Calculated properties

Within optB86b-vdW on r2SCAN geometries, In impurity in HfC (No. 225) (rich limits from the elemental reference phases or the onset of spontaneous vacancy formation, neglecting secondary compound phases) (remark: the same calculation in r2SCAN missed its lab check; this route is in doubt) is found to have an equilibrium activation energy of diffusion by Hf vacancies, from its most stable site (Hf-rich) of 12.20 eV and an equilibrium activation energy of diffusion by Hf vacancies, from its most stable site (C-rich) of 10.22 eV.
La impurity in HfN (No. 225) (rich limits from the elemental reference phases or the onset of spontaneous vacancy formation, neglecting secondary compound phases) was studied in r2SCAN (remark: this method missed its lab check), where its equilibrium activation energy of diffusion by Hf vacancies, from its most stable site (Hf-rich) equals 5.31 eV and its equilibrium activation energy of diffusion by Hf vacancies, from its most stable site (N-rich) equals 4.43 eV.
Within PBEsol on r2SCAN geometries, Mg impurity in HfB2 (No. 191) (rich limits from the elemental reference phases or the onset of spontaneous vacancy formation, neglecting secondary compound phases) (remark: the same calculation in r2SCAN missed its lab check; may not be converged with the cell's size; this route is in doubt) is found to have an equilibrium activation energy of diffusion by Hf vacancies, from its most stable site (Hf-rich) of 11.34 eV and an equilibrium activation energy of diffusion by Hf vacancies, from its most stable site (B-rich) of 8.11 eV.